DFT results

AsIn3Sb2 (space group #139), [110] axis strained uniaxially by +0.8% by HSE06 hybrid DFT => DOS within ~0.2 eV of EF 0.487 states/eV per atom
Ge2PtRuSi2 (space group #166) by GGA-PBEsol => formation energy from the elements -0.3 eV/atom
Ca3LaPd4 (space group #123) by MACE-MPA-0 (machine-learned potential) => Hill-averaged shear modulus GH 21.30 GPa, modulus of elasticity (Hill average) 56.67 GPa, C11 84.02 GPa, C12 41.75 GPa, C13 40.55 GPa, C33 86.96 GPa
Ba2F6Mg (space group #139) by TASK => computed minimum vertical band gap 9.306 eV
Y2S3 (space group Fddd), +2% biaxial strain in the (001) plane by r2SCAN meta-GGA => unit cell dimension a 8.113 Å, lattice parameter b 11.32 Å, c-axis length 23.33 Å, mass density 3.397 g cm⁻³, mean distance to the closest neighbouring atom 2.734 Å, min. Y–1NN distance 2.731 Å; vs observed: unstrained Y2S3 (δ, P21/m): density = 3.87 g/cm³
AlCu4 (space group #198), +1% isotropic strain within the (110) plane by r2SCAN meta-GGA => computed bandgap energy 0.0 eV
layered perovskite K2O7SrTa2, [110] axis strained uniaxially by -3% by r2SCAN meta-GGA => electron effective mass m* 0.45 m_0
AlNbO6Pb2 (space group #225) by DFT-LDA => formation energy from the elements -2.5 eV/atom